Computed values

TiN(100) (bare) versus OH-terminated a-HfO2 at 6.7 per nm², initial uptake of diethylzinc with no inhibitor, precursor supplied at 10 Pa by transition-state theory on optB88-vdW//r2SCAN+rVV10 (no better than guessing on published processes) (remark: r2SCAN+rVV10 missed its lab check on sticking probabilities; first steps on ideal surfaces, not a film's selectivity; one patch of a glass that a learned potential made; the limits are for a further step that takes 1 s or no time; this approach missed its lab check on selectivity; uptake on TiN(100) may be too high) -> lower limit of log10 of the uptake rate on TiN(100) over that on HfO2 (150 °C) -10.9, lower limit of log10 of the uptake rate on TiN(100) over that on HfO2 (250 °C) -8.7, lower limit of log10 of the uptake rate on TiN(100) over that on HfO2 (350 °C) -7.2, upper limit of log10 of the uptake rate on TiN(100) over that on HfO2 (150 °C) -4.9, upper limit of log10 of the uptake rate on TiN(100) over that on HfO2 (250 °C) -3.7, upper limit of log10 of the uptake rate on TiN(100) over that on HfO2 (350 °C) -2.8